First-principles data

crystal; symmetry; system; method; remark; result
ordered PdBiTe0.5Se0.5; P2_1; -; DFT (LDA); -; density of states within about 0.4 eV of the Fermi energy 0.428 states/eV per atom
LaRuFeSi2; I-4m2; -; DFT-PBEsol; -; density of states within about 0.4 eV of the Fermi energy 0.706 states/eV per atom
Sr2CaRuO6; Fm-3m; -; DFT (r2SCAN); not the ground state; "density of states within about 0.4 eV of the Fermi energy 0.308 states/eV per atom; DOS spin polarization near EF 95.34 %; Voigt–Reuss–Hill shear modulus 45.45 GPa; VRH Young's modulus 121.9 GPa; stiffness matrix element C11 249.1 GPa; stiffness matrix element C12 66.65 GPa"
Ru2RhAl3; P-3m1; neutral Al vacancy (next to 2 Rh and 6 Ru), 36-atom cell; hybrid DFT (HSE06); -; density of states within about 0.4 eV of the Fermi energy 0.406 states/eV per atom
HfPt2Se3Te3; Cm; -; rVV10; doubtful: it relaxed to a cell whose proportions differ from the given one's by over 8%; density of states within about 0.4 eV of the Fermi energy 0.325 states/eV per atom
Hf4In2BN; P-3m1; -; rev-vdW-DF2; -; density of states within about 0.4 eV of the Fermi energy 0.390 states/eV per atom
VIr2Co; P4/mmm; neutral Ir vacancy, 32-atom cell; r2SCAN-L; -; density of states within about 0.4 eV of the Fermi energy 0.807 states/eV per atom
Ge2Si3C3; Pm; -; HISS; -; density of states within about 0.4 eV of the Fermi energy 0.154 states/eV per atom
TaSe2; P-6m2; Y substituting for Ta (site 3 of 3), 6.25% Y; r2SCAN+D3(BJ); doubtful: the cells may differ in a second way, such as a distortion that only some of them made, so their differences needn't come from the stated change; density of states within about 0.4 eV of the Fermi energy 0.522 states/eV per atom
CaPdIn4; Cmcm; -; optB88-vdW; -; density of states within about 0.4 eV of the Fermi energy 0.375 states/eV per atom
Y2NiAl8; P4/mmm; -; rMS-RPBEl; -; density of states within about 0.4 eV of the Fermi energy 0.307 states/eV per atom
ordered In0.5Ga0.5S; I4/mcm; Si_Ga defect, substitution level 1/8; HISS; -; density of states within about 0.4 eV of the Fermi energy 0.044 states/eV per atom
YPd5Ga; P4/mmm; -; vdW-DF-cx; -; density of states within about 0.4 eV of the Fermi energy 0.456 states/eV per atom
ZrFeGa5; P4/mmm; -; r2SCAN-L; -; density of states within about 0.4 eV of the Fermi energy 0.400 states/eV per atom
Sc6Ga2N; Fm-3m; Ge_Ga defect, substitution level 1/8; DFT (r2SCAN); -; density of states within about 0.4 eV of the Fermi energy 0.879 states/eV per atom
Hf3S3Se2Te; P3m1; Se_Te^{0} defect, 36-site supercell; mBEEF; -; density of states within about 0.4 eV of the Fermi energy 0.134 states/eV per atom
W3Mo3Pt2; P-4m2; -; DFT (r2SCAN); -; density of states within about 0.4 eV of the Fermi energy 0.765 states/eV per atom
L11 PtCu; -; In_Pt defect, substitution level 1/16; hybrid DFT (HSE06); -; density of states within about 0.4 eV of the Fermi energy 0.352 states/eV per atom
Ca2CoSn8; P4/mmm; -; TPSS; -; density of states within about 0.4 eV of the Fermi energy 0.455 states/eV per atom
Hf3PdNiAuAl3; P3; -; hybrid DFT (HSE06); -; density of states within about 0.4 eV of the Fermi energy 0.426 states/eV per atom
HfTa2WC4; R3m; Zr substituting for Ta (site 3 of 4), 6.25% Zr; DFT-PBEsol; doubtful: the cells may differ in a second way, such as a distortion that only some of them made, so their differences needn't come from the stated change; density of states within about 0.4 eV of the Fermi energy 0.286 states/eV per atom
ordered In0.75Ga0.25P0.5Sb0.5; Pm; Al_In defect (site 1 of 3), substitution level 1/12; DFT (r2SCAN); -; density of states within about 0.4 eV of the Fermi energy 0.082 states/eV per atom
TaSi2 (tantalum disilicide); P3_212; K_Ta defect, substitution level 1/9; DFT-PBEsol; -; density of states within about 0.4 eV of the Fermi energy 0.292 states/eV per atom
Nb3Si2; P4/mbm; -; optB88-vdW; doubtful: the average over energy may be far from the value at the Fermi level itself, and can even change the other way; density of states within about 0.4 eV of the Fermi energy 0.596 states/eV per atom
Ag6Zn6Sn; C2/m; Cu_Ag defect (site 3 of 3), substitution level 1/12; DFT-PBEsol; -; density of states within about 0.4 eV of the Fermi energy 0.266 states/eV per atom
Ti3Nb3Si4; Amm2; -; r2SCAN+D3(BJ)-ATM; -; density of states within about 0.4 eV of the Fermi energy 0.367 states/eV per atom
SnSTe; I4_1md; S_Sn^{0} defect, 24-site supercell; DFT (LDA); -; density of states within about 0.4 eV of the Fermi energy 0.348 states/eV per atom
Sc3Co2Zn3; P-62m; Zn_Sc^{0} defect, 24-site supercell; DFT-PBEsol; -; density of states within about 0.4 eV of the Fermi energy 0.767 states/eV per atom
Al (aluminium); Fm-3m; C_i^{0} defect, 27-site supercell; DFT-PBEsol; doubtful: the k-mesh, or the interpolation on it, may be too coarse; density of states within about 0.4 eV of the Fermi energy 0.382 states/eV per atom
Co3PdNi3; I4mm; -; BEEF-vdW; -; "density of states within about 0.4 eV of the Fermi energy 1.204 states/eV per atom; DOS spin polarization near EF -69.12 %; largest local magnetic moment (spin contribution) 1.783 μ_B"
ZrMo2N3; P6_3/mcm; W_Mo defect, substitution level 1/12; hybrid DFT (HSE06); -; density of states within about 0.4 eV of the Fermi energy 0.375 states/eV per atom
Ti2V3Fe; R-3m; v_Ti^{0} defect, 24-site supercell; SG4; -; density of states within about 0.4 eV of the Fermi energy 1.217 states/eV per atom